First-principles data

formula; functional; remark; relative energy of substitutional C, referenced to the most stable C state there [eV]; energy of C in the interstitial position above its ground-state configuration there [eV]
grain-boundary diffusion of C along the (11-22)[1-100] symmetric tilt boundary of hcp Ru; PBEsol; the same calculation in r2SCAN missed its lab check; 2.35; 0.00